We ran r²SCAN on Pt₅Ca₆(100) (No. 12) and found that its surface energy is 0.63 J/m².
When Sr₂GeS₄(011) (No. 11) is calculated with r²SCAN, the surface energy is 0.32 J/m².
We ran r²SCAN on ZnNi₄Ti₃(11-20) (No. 166) (non-spin-polarized) and found that its surface energy is 1.84 J/m².
When AlHf₂Si₂(031) (No. 71) is calculated with r²SCAN, the surface energy is 1.64 J/m².